Simulation summary

crystal; case; theory; remark; harmonic wavenumber [cm-1]
amorphous SiO2 slab bearing 4.1 OH per square nanometer of surface; "band of the twist of CH2 bonded to C and Si (mixed with the rock of CH3 bonded to C; the lower in wavenumber of 2 such; one mode per cell) at the reacting site after the step O-H* + O-Si(nPr)Cl2* → (O)2Si(nPr)Cl* + HCl (earlier: Si(nPr)Cl3 binds at O-H and loses Cl as HCl), 1.5 nm² cell"; rev-vdW-DF2; "such values missed their lab check in r2SCAN+rVV10; one small patch, and a learned potential made the glass; the product may have lower forms"; 995